An O atom (bonded to 2 In and 1 Ga; 3.78 Å from the defect) at interstitial H (charge +1; as a hydroxyl; nearest metals Zn at 2.5 Å, In at 2.7 Å, In at 2.7 Å, In at 2.7 Å and Zn at 2.9 Å) in amorphous In-Ga-Zn oxide (In:Ga:Zn = 2:1:3) was studied in r2SCAN meta-GGA (remark: such values missed their lab check; a learned potential made the glass; includes a lasting rearrangement of the glass), where its quadrupole coupling C_Q of ¹⁷O equals 4.50 MHz and its field-gradient asymmetry η equals 0.41.
Within LAK on r2SCAN geometries, an O atom (bonded to 1 Ga and 3 Zn; 3.46 Å from the defect) at interstitial H (charge -1; as a hydroxyl; nearest metals Ga at 2.5 Å, In at 2.8 Å, Zn at 3.1 Å, Ga at 3.2 Å and Zn at 5.4 Å) in low-density amorphous structure of InGaZnO4 at 5.24 grams per cubic centimetre (remark: such values missed their lab check; a learned potential made the glass; it may ionize in a larger cell; metals trap two of the electrons, and in HSE06 such forms are almost never as stable as charge +1; includes a lasting rearrangement of the glass) is found to have a quadrupole coupling C_Q of ¹⁷O of 3.30 MHz.
Within r2SCAN meta-GGA, cubic tantalum metal [Im-3m] ((112)[-1-11] shear at a constant hydrostatic pressure of 4 GPa, other stress components relaxed, stress and strain relative to the hydrostatic state) is found to have a distance between the Ta-Ta neighbours that the load stretches most (at 0% shear strain) of 3.282 Å, a distance between the Ta-Ta neighbours that the load stretches most (at 1.4% shear strain) of 3.306 Å, a distance between the Ta-Ta neighbours that the load stretches most (at 3.5% shear strain) of 3.343 Å, a distance between the Ta-Ta neighbours that the load stretches most (at 7% shear strain) of 3.403 Å, a distance between the Ta-Ta neighbours that the load stretches most (at 10.5% shear strain) of 3.465 Å and a distance between the Ta-Ta neighbours that the load stretches most (at 14% shear strain) of 3.518 Å.
A surface Ru atom (bonded to H, 6 Al and 4 Ru, and to C of the adsorbate; 0.1 Å above the adsorbate-free surface's top heavy atom) beside reacted HCOOH (split into CHO2 (on Al and Ru) and H (on Ru)) on bare RuAl(110) (coverage 1.00 per nm²) was studied in r2SCAN ΔSCF on r2SCAN+rVV10 geometries (remark: its lab check passed, but had no case like this; its calibration, in a metal, may not carry over; other products may be lower), where its core-level Ru 3d5/2 binding energy (from the Fermi level, calibrated to one measured line) equals 279.18 eV.